DFT results

r²SCAN+U predicts that α-ferric fluoride has an energy of formation of -2.64 eV per atom. Experiment gives it a formation enthalpy of -1042.3 kJ/mol, or -2.7007 eV/atom (298 K).